{"compound": "AuSnAs", "space_group": "P3m1", "system": "(11-20) surface, 9.8 Å film", "method": "GGA-PBEsol", "surface energy [J/m2]": 0.7}
{"compound": "Au3Sn2Ge2", "space_group": "C2/m", "method": "HSE", "remark": "doubtful: it includes the strain energy of another functional's geometry", "ΔEf [eV per atom]": 0.0}